compound  space group  system  functional  volume [Å³ per atom]
Al3NPSb  P3m1  -1.5% uniaxial strain along [11-20]  DFT-LDA  19
Sr2ScNbO6  I4/m  -  MACE-MPA-0 (machine-learned potential)  14
Ga6P3As2Sb  Cm  biaxial ε∥ = +1%, (010) plane  BLYP+D3  24
MgSnO3  R32  ε_[11-20] = -1.2%, uniaxial  rigid-ion Morse (force field)  11
ordered Ge0.25Si0.75  P-4m2  -  MACE-MPA-0 (machine-learned potential)  21
LaYAl2O6  R32  ε_[0001] = -1.6%, uniaxial  DFT (PBE)  11
CdZn2PSb  P4mm  -  DFT-LDA  21
GaAl6PAs6  Cm  -  r2SCAN meta-GGA  22